crystal & space group & method & result \\
\hline
Cs2TlRhBr6 & Fm-3m & HSE06 & theoretical band gap 2.06 eV \\
ScMgIr2 & P4/mmm & r2SCAN & states at the Fermi level 0.31 per eV per atom \\
Sc2FeRh9 & P4/mmm & r2SCAN & elastic constant (C11) 299 GPa; elastic constant (C12) 174 GPa; elastic constant (C13) 174 GPa; elastic constant (C33) 300 GPa; elastic constant (C44) 138 GPa; elastic constant (C66) 139 GPa \\
C13H13NO2 & Cc & r2SCAN+rVV10 & field gradient Vzz (N) -8.91 ×10²¹ V/m²; field gradient's asymmetry (N) 0.08; quadrupole coupling size (N) 4.40 MHz; highest NQR line (N) 3.39 MHz \\